DFT results

PtPdGeSi [Pmn2$_1$], (100) surface plane, 3.6 Å thick film
functional: DFT-PBEsol
electronic DOS in a window of about ±0.2 eV centered on the Fermi energy: 0.569 states/eV per atom

LaAlGe, slab cut parallel to the (110) plane, roughly 8 Å in thickness, outermost Al sites occupied by Ga
functional: DFT-r2SCAN
electronic DOS in a window of about ±0.2 eV centered on the Fermi energy: 0.444 states/eV per atom

TaNbCN [Imm2]
functional: DFT-PBEsol
electronic DOS in a window of about ±0.2 eV centered on the Fermi energy: 0.524 states/eV per atom

B1 ZrN, (001) surface plane, 11.5 Å thick film
functional: DFT (LDA)
electronic DOS in a window of about ±0.2 eV centered on the Fermi energy: 0.344 states/eV per atom

TaW [Cmmm], (010) surface plane, 11.6 Å thick film
functional: DFT-r2SCAN
electronic DOS in a window of about ±0.2 eV centered on the Fermi energy: 0.755 states/eV per atom

Ti2HfCN2 [Imm2]
functional: DFT-PBE
electronic DOS in a window of about ±0.2 eV centered on the Fermi energy: 0.358 states/eV per atom

NiFe [P$\bar{6}$m2], (11$\bar{2}$0) surface plane, 6.2 Å thick film
functional: DFT-PBEsol
electronic DOS in a window of about ±0.2 eV centered on the Fermi energy: 1.055 states/eV per atom
maximum site-projected spin moment: 2.915 Bohr magnetons

TaWMo [I4mm], (100) surface, 7.9 Å film
functional: DFT-PBEsol
electronic DOS in a window of about ±0.2 eV centered on the Fermi energy: 1.087 states/eV per atom

WSi$_2$, slab cut parallel to the (110) plane, roughly 11 Å in thickness, outermost W sites occupied by Nb
functional: DFT-PBEsol
electronic DOS in a window of about ±0.2 eV centered on the Fermi energy: 0.419 states/eV per atom

CuInO$_2$ [R3m]
functional: DFT-PBE
electronic DOS in a window of about ±0.2 eV centered on the Fermi energy: 0.402 states/eV per atom
Fermi-surface average of v$_F$: 1.845 10⁵ m/s

Hf$_2$CN [Pmmn], (010) surface plane, 9.1 Å thick film
functional: DFT (LDA)
electronic DOS in a window of about ±0.2 eV centered on the Fermi energy: 0.147 states/eV per atom

HfZrSe2Te2 [P2/m]
functional: r²SCAN+D3(BJ)
electronic DOS in a window of about ±0.2 eV centered on the Fermi energy: 0.082 states/eV per atom